DFT results

acetylacetone (enol) adsorbed on diamond(111), with one H on each top C atom, molecularly adsorbed at 1.14 per nm² by HSE06-D3//r²SCAN+rVV10 (remark: not checked against measurements) => E_slab+ads − E_slab − E_ads,free -0.52 eV
interstitial Co in OH-containing a-SiO2 at one OH group per six Si, charge q = 0, average of all cells by r2SCAN (remark: the glass is a bond-switching model) => Bader charge of cobalt (Co) at the beginning of the diffusion hop 1.26 e, total magnetization at the starting point of the migration path 3 μ_B, NN distance of Co (initial state, IS, of the migration path) 1.74 Å, strain energy of the amorphous host at the initial state of the hop 6.77 eV
B/P co-doped amorphous silica (3 B and 2 P per 14 Si, Si28B6P4O75 supercell), reaction B-O + CH3OH → B-OCH3 + H-O of one molecule with one B-O bond, at a single typical bond 1.35 Å long, where the attacked boron has 3 B–O bonds and the leaving oxygen has 1 O–B and 1 O–Si bonds 149° apart by rev-vdW-DF2 on r²SCAN+rVV10 geometries (remark: not checked against measurements; the glass is a bond-switching model; the energy may include a settling of the glass) => insertion energy of the intact molecule from the gas phase to a site beside the bond in the empty glass 0.12 eV
OsAl (space group Pm-3m, no. 221), interstitial helium diffusion, at 1 bar He, assuming a dilute solution and no compound formation by RPBE + harmonic transition-state theory on rescaled r²SCAN geometries and vibrations (remark: not checked against measurements) => log10 permeability in atoms/(m·s) at 100 °C -60.4, log10 permeability in atoms/(m·s) at 400 °C -26.1, log10 permeability in atoms/(m·s) at 800 °C -10.2
cubic yttrium(III) oxide (space group Ia-3, no. 206), aluminum atom occupying an yttrium lattice site adjacent to a calcium atom occupying an yttrium lattice site, charge 0, spin 1/2, on the Y site with 6 O at a mean 2.28 Å and the Y site with 6 O at a mean 2.28 Å, about C1 symmetry, nucleus: Y with 6 O at 2.22 to 2.40 Å, 2.22 Å from the atom with the most spin by r²SCAN on HSE06 geometries (remark: a lower, rearranged state exists) => atomic spin population (Voronoi partitioning) -0.014 electrons
wurtzite ZnO with S on 8.33% of the anion sites, stress-free, Zn48O44S4 cell, single domain by r2SCAN (remark: not checked against measurements) => e33 1.19 C/m², e31 -0.59 C/m², e15 -0.47 C/m², e31,f -1.16 C/m²
low-density amorphous InGaZnO4 (5.53 g/cm³), Ga atom (neighbours O at 1.82, 1.84 and 1.96 Å; nearest metal Zn at 2.72 Å; 1.62 Å from the defect) with the most spin in its sphere at an O vacancy with one H 2.3 Å away (charge 0; as H on metal; the missing O was bonded to 1 Ga and 2 Zn; the metals nearest to the vacant site are Ga at 1.6 Å, Zn at 2.0 Å, Zn at 2.7 Å, Ga at 3.0 Å and Ga at 3.7 Å) by LAK on r²SCAN geometries (remark: a learned potential made the glass; the structure isn't a minimum in HSE06; it may ionize in a larger cell; this form is never the stable one in HSE06) => l = 0 component of the spin population in the atom's PAW augmentation sphere 0.130 electrons, p-orbital spin population in the atom's PAW sphere 0.111 electrons, d component of the site-projected spin magnetisation (PAW sphere) 0.002 electrons
reaction Si(OH)3-SiH(SiH3)2 + OH⁻ (Si-Si cleavage, aqueous, Si cluster model), 3 additional explicit water molecules, 1 M etchant, associative mechanism by r²SCAN-D4/SMD//B3LYP-D4 (remark: this method missed its lab check; in ωB97M-V/SMD it lies below a neighboring minimum, so is no barrier from that side) => ΔG_TS2 (Si-Si breaking, T = 25 °C, relative to the free reactants) 7.7 kJ/mol